Formula, Symmetry, Case, Functional, Electronic DOS in a window of about ±0.2 eV centered on the Fermi energy [states/eV per atom]
Ag8Au, -, "(110)-oriented slab, ~12 Å thick ({100} of the parent cubic lattice), outermost Ag replaced by Cd", DFT (r2SCAN), 0.290
tetragonal Bi3Sr4Ba2O2(100) slab, I4/mmm, t_film = 7.6 Å, DFT-PBEsol, 0.627